Within rev-vdW-DF2, B2 adsorbed on Al/Ni-terminated NiAl(110) (remark: the surface itself rearranges) is found to have a net Bader charge on the adsorbate of -2.00 e, a work function change on adsorption (one adsorbate per 0.94 nm²) of -0.26 eV and a highest harmonic wavenumber of the adsorbate of 890 cm-1. the transition state of the gas-phase abstraction NiCl2 + CH3 → NiCl + CH3Cl (doublet path, step 1 of 2) was studied in ωB97X-D3(BJ), where its magnitude of the imaginary frequency equals 402 cm-1, its Ni-C distance (additional bond between the two reactants) equals 2.18 Å, its Ni-C Mayer bond order (additional bond between the two reactants) equals 0.45, its total Hirshfeld charge on the first reactant's atoms equals -0.21 e and its net spin population on the first reactant's atoms equals 1.09.